When a freestanding sheet of Ti₂CF₂ in P3̄m1, no. 164 (3-layer slab) is calculated with LDA (VWN), the calculated energy gap is 0.00 eV.
When the (110) surface of TaCu2Al in P4mm (4.0 Å film) is calculated with r2SCAN, the work function φ is 4.39 eV.
When a neutral tantalum vacancy (site 1 of 3) in Ta₅Nb₇ in Cmmm, no. 65 (24-atom simulation cell, Nb-rich chemical potentials) is calculated with LDA (remark: doubtful: it includes the strain energy of another functional's geometry), the formation enthalpy is 3.51 eV.
When the (001) surface of NaCrF6 in Fm-3m (12.2 Å film) is calculated with r2SCAN (remark: doubtful: the reference from which the result counts may be unsound), the surface energy σ is 0.00 J/m2.
We ran r2SCAN on an arsenic-for-selenium substitution in Mg₆S₅Se in C2/m, no. 12 (site fraction 1/6) and found that its total magnetic moment per cell is 1 μ_B and its maximum atom-resolved spin moment is 0.425 μ_B.
We ran HISS on the (111) surface plane of Li₂PtH₆ (lithium hexahydridoplatinate(IV)) in Fm3̄m, no. 225 (7.6 Å thick film) and found that its calculated energy gap is 4.94 eV.
When a neutral Al vacancy in NiCu2Al in Cm (36-atom cell) is calculated with PBEsol, the electronic DOS in a window of about ±0.4 eV centered on the Fermi energy is 0.553 states/eV per atom.
When a fluorine-for-oxygen substitution in NaBa₃BiO₆ in R3̄c, no. 167 (site fraction 1/24) is calculated with LDA (remark: doubtful: it includes the strain energy of another functional's geometry), the substitutional energy is -1.50 eV.
When the (11-20) surface of Sr2YSbO6 in R-3 (8.8 Å film) is calculated with HISS, the valence band maximum below the vacuum level is 7.17 eV.
We ran HSE06 on the (001) CoCu₃Sn₆ surface in P2₁/c, no. 14 (9.1 Å thick film) and found that its work function φ is 4.17 eV.
We ran PBEsol+DMFT on a ruthenium-for-copper substitution (site 2 of 3) in Cu₂C₃S₃ in P1̄, no. 2 (dopant: Ru, 25%) and found that its largest persistent d-electron local moment in the paramagnet is 0.354 μ_B and its largest unscreened (instantaneous) d-shell local moment is 1.520 μ_B.
When a neutral nitrogen vacancy (site 2 of 7) in Ga₄Al₄N₇P in Cm, no. 8 (relative to the pure elements, supercell of 32 atoms) is calculated with SevenNet-0 (machine-learned potential), the formation enthalpy is 3.81 eV.
We ran r2SCAN on the (100) LaPdGa₂Si surface in Imm2, no. 44 (8.4 Å thick film) and found that its electronic DOS in a window of about ±0.2 eV centered on the Fermi energy is 0.450 states/eV per atom.
We ran MACE-MPA-0 (machine-learned potential) on Pb substituting for Ga (site 1 of 2) in Zn3Ga2Ge3N8 in Cmm2 (1 in 4) and found that its substitutional energy is 2.65 eV.
When a neutral barium vacancy (site 2 of 2) in Ba₃ZrTi₂O₉ in Amm2, no. 38 (relative to the pure elements, supercell of 30 atoms) is calculated with MS-B86bl (remark: doubtful: it includes the strain energy of another functional's geometry), the formation enthalpy is 8.93 eV.
When the (112̄0) BaPd₂Ge surface in R3̄m, no. 166 (8.7 Å thick film) is calculated with r2SCAN, the surface energy σ is 0.90 J/m2.
When Te substituting for S (next to 3 Ga) in Ga7AlSe6S2 in P3m1 (1 in 6) is calculated with HSE06+D3(BJ), the substitutional energy is 0.90 eV.
When the (101̄0) LaRuIn surface in P6̄2m, no. 189 (12.9 Å thick film) is calculated with HSE06, the electronic DOS in a window of about ±0.2 eV centered on the Fermi energy is 0.427 states/eV per atom.
When MnPtSe₂S₂ in P2/m, no. 10 is calculated with PBEsol+DMFT (remark: not the ground state), the largest persistent d-electron local moment in the paramagnet is 3.327 μ_B and the largest unscreened (instantaneous) d-shell local moment is 3.543 μ_B.
We ran EAM (force field) on TiW₅PtAl in Pmm2, no. 25 and found that its bulk modulus B0 is 258 GPa.
We ran HSE12s on the (110) CdSn₄Te₅ surface in I4, no. 79 (13.9 Å thick film) (remark: doubtful: this k-mesh is coarse for a metal) and found that its electron affinity is 4.11 eV.
When a neutral vanadium vacancy (6-fold site) in MgV₄O₁₀ in P1̄, no. 2 (30-atom simulation cell) is calculated with r2SCAN, the total magnetic moment per cell is 1 μ_B and the maximum atom-resolved spin moment is 0.480 μ_B.
We ran EAM (force field) on CoPtNi₃ in I4mm, no. 107 and found that its V/N is 11.6 Å³ per atom.
When HfV₃C₄ in R3̄m, no. 166 is calculated with HSE06, the calculated energy gap is 0.00 eV.